Computed values

crystal, symmetry, case, method, result
CoNiSi₄, "R3̄m, #166", "gap: HSE06, wavelength: 365, period: 100, width: 30, height: 150", "PBEsol, with independent particles", real part of the film's complex refractive index at 365 nm 3.21; optical constant k of the film at 365 nm 2.21
Cu₂HgSiSeS₃, "Cm, #8", -, HSE06, computed minimum direct band gap 1.40 eV